Calculated properties

- CsRbNaAlH$_6$ (space group #216), ε$_{biax}$ = +0.5% in the (001) plane: DFT (r2SCAN) (remark: without LO-TO splitting) highest-frequency Γ mode without LO–TO splitting 1462 cm^-1
- Zr2TiVAs2 (space group Immm): SCAN+rVV10 V/N 17.0 A^3/atom
- AgHg$_2$GaTe$_4$ (space group #121), ε$_{biax}$ = +2.4% in the (001) plane, all other strains zero: PBEsol+D3 total energy per atom referenced to zero strain 10.53 meV atom⁻¹, mean in-plane stress (negative in compression) 2.288 GPa
- NaAlSeS (space group #5): DFT (r2SCAN) V/N 23.7 A^3/atom
- Pt$_4$AgTi$_5$ (space group #47): DFT (r2SCAN) ρ$_{calc}$ 12.06 g/cm³, mean nearest-neighbour distance 2.758 Å, unit-cell edge length a 2.807 Å, lattice parameter b 3.928 Å, unit-cell edge length c 14.08 Å, mean separation ⟨d⟩ between titanium and its 12 closest neighbors 2.801 Å
- Ti$_2$Au$_2$C (space group #166): DFT (PBEsol) DOS within ~0.2 eV of E$_F$ 0.469 states/eV per atom, G$_H$ 66.81 GPa, E$_{VRH}$ 177.1 GPa, single-crystal elastic constant C11 251.3 GPa, single-crystal elastic constant C12 114.2 GPa, single-crystal elastic constant C13 126.0 GPa
- Hf$_3$TiC$_4$ (space group #221): LAK DOS within ~0.2 eV of E$_F$ 0.103 states/eV per atom
- MoW2N6 (space group C222), at 0.5 GPa: r2SCAN+D3(BJ) calculated electronic band gap 0.94 eV
- 1T-manganese diselenide: hybrid DFT (HSE06) magnetic moment 1.00 μB per atom; vs measured: MnSe2 (P-3m1): saturation moment per atom = 1.3 μB (monolayer, film, approximate, MBE-grown on GaSe-seeded GaAs)
- Ca$_2$OTe (space group #129): DFT-LDA (remark: doubtful: it includes the strain energy of another functional's geometry) formation energy from the elements -2.47 eV per atom
- LaAgTe$_2$ (space group #19): DFT (r2SCAN) directionally averaged hole effective mass (harmonic mean) 0.559 m0, highest Γ-point phonon frequency of the simulation cell 167.2 cm^-1
- Be3MgSeTe3 (space group R3m): r2SCAN+rVV10 conduction-band effective mass 0.39 m0
- LaAuS$_2$ (space group #51): N12 formation energy from the elements -1.24 eV per atom
- SrAgGe$_3$ (space group #107): DFT (PBEsol) electrical resistivity at 300 K 26.3 uOhm cm
- Mg$_4$GeS$_5$ (space group #79): hybrid DFT (HSE06) conduction-band effective mass 0.17 m0
- YZrP$_2$ (space group #166): hybrid DFT (HSE06) calculated electronic band gap 0.00 eV
- Mg$_4$Se$_3$Te (space group #160): WC (remark: doubtful: it includes the strain energy of another functional's geometry) formation energy from the elements -1.11 eV per atom
- MnFeCo$_2$Ni$_6$ (space group #6): DFT (r2SCAN) magnetic moment 1.42 μB per atom
- Ag$_2$HgGeTe$_4$ (space group #121): DFT (PBEsol) formation energy from the elements -0.06 eV per atom
- Rb$_3$AlGa$_2$O$_6$ (space group #12): hybrid DFT (HSE06) conduction-band effective mass 0.32 m0
- Ni2AgZn (space group Fm-3m), at 16 GPa: DFT (PBEsol) (remark: doubtful) mean Fermi velocity ⟨v$_F$⟩ 5.858 10⁵ m/s
- Y$_2$GeSi$_2$ (space group #71): PET-MAD-S 1.6 (machine-learned potential) lowest ω$_{opt}$(Γ) (< 0 if imaginary) 17.01 cm^-1
- SbSeO (space group #139): DFT-LDA formation energy from the elements -0.88 eV per atom
- CoAuSn$_2$ (space group #164): HSE12 DOS within ~0.2 eV of E$_F$ 0.362 states/eV per atom, mean Fermi velocity ⟨v$_F$⟩ 9.794 10⁵ m/s